DFT results

r²SCAN with HSE06 band edges run on c-BAs, Ga-on-B substitution (Ga(B)), best-case growth conditions for incorporation, μ_Ga = -0.9 eV and μ_B = -0.24 eV with the elemental standard states as zero (remark: not checked against measurements) finished: formation energy at the VBM for charge state 0 = 1.67 eV, defect formation energy at mid-gap = 1.67 eV
r2SCAN run on non-crystalline InGaZnO4 formed by cooling at 270 kelvin per picosecond, Zn atom (with a share of the trapped electrons; neighbours O at 2.02, 2.04 and 2.19 Å; nearest metal Ga at 2.64 Å; 1.73 Å from the defect) at an O vacancy (charge 0; the missing O was bonded to 1 In, 2 Ga and 1 Zn; nearest metals Ga at 1.5 Å, Zn at 1.7 Å, Ga at 2.4 Å, In at 2.5 Å and In at 3.5 Å) (remark: not checked against measurements; a learned potential made the glass; with the core hole its sign may differ) finished: ΔEB(Zn 1s, initial state) with respect to the pristine-film Zn average = 0.59 eV, defect-induced initial-state shift in the Zn 1s binding energy of the same atom = 0.56 eV
r²SCAN+rVV10 run on bare Rh(111) surface, reaction SiH3* → SiH2* + H* (further dissociation; following SiH4 → SiH3* + H*; the grafted Si is bonded to three Rh of the surface), 0.99 nm² slab cell (remark: a ligand had already left the adsorbed group, unlike in the equation; r2SCAN+rVV10's magnetism here may be an artefact; the starting fragment isn't quite the equation's) finished: zero-point energy difference between transition state and initial state = -0.08 eV, ZPE(final state) − ZPE(initial state) = -0.05 eV
optB88-vdW//rev-vdW-DF2 run on Ir(EtCp)(cod) adsorbed on Ir(111) precovered with 0.6 (EtCp) per nm², 1.61 nm² cell, cod: 1,5-cyclooctadiene (remark: the same calculation in rev-vdW-DF2 missed its lab check on clean surfaces) finished: energy of adsorption (negative = exothermic) = -1.49 eV
r²SCAN+rVV10 run on 4 Au atoms clustered on an α-cristobalite SiO2(101) surface having 4.9 single surface hydroxyls (one OH per Si) per nm², most stable 3D or vertical isomer (remark: may include a change of the surface itself) finished: closest Au···Au contact within the cluster = 2.53 Å, shortest distance to a surface O atom = 2.28 Å, cluster net charge from Bader analysis = -0.09 e, ms of the cluster (Hirshfeld, net) = 0.0 μ_B, binding energy of the cluster to the surface, relative to the free cluster in the same frozen geometry (positive if bound) = 1.97 eV
r2SCAN run on orthorhombic Pca2₁ Hf0.5Zr0.5O2, polar-phase (111) in-plane lattice, ε∥ = +1%, this phase in its lowest-energy epitaxial orientation, single quasirandom Hf16Zr16O64 supercell (remark: not checked against measurements) finished: energy difference from the polar Pca2_1 film, E − E_film(Pca2_1) = 0.0 meV per formula unit
CCSD(T)//ωB97X-D3(BJ) run on the gas-phase ion-pair formation e⁻ + HNiPr2 → NHiPr⁺ (rearranged) + iPr⁻ + e⁻, parent molecule: diisopropylamine (remark: not checked against measurements) finished: thermochemical threshold at 0 K = 8.58 eV
rev-vdW-DF2 run on cyclic CH(SiI3)CHCHCHCH adsorbed on Si-terminated NiSi2(111) finished: shortest C–Si bond length between adsorbate and surface = 2.02 Å, r_max(I–Si), adsorbate-internal bonds = 2.48 Å, intra-adsorbate Si–C bond length = 1.90 Å, longest C-C bond length in the adsorbate = 1.54 Å